With r2SCAN, we obtain for Ru replacing Ti at the bcc Ta(110)/C54 TiSi2(001) coincidence interface (most stable site, one solute atom per 1.18 nm², matched at 6:15 surface cells, rotated by 10.7°, Ta strained by 1.6% and 0.2%, with a the shortest axis and c the longest) (remark: an idealized interface, with no sites tried inside the Ta) a shortest Ru-Si distance from the solute of 2.38 Å, a shortest Ru-Ta distance from the solute of 2.88 Å, a shortest Ru-Ti distance from the solute of 3.04 Å, a Bader charge of the Ru solute of -1.09 e and a Voronoi volume of the Ru solute of 13.7 Å³.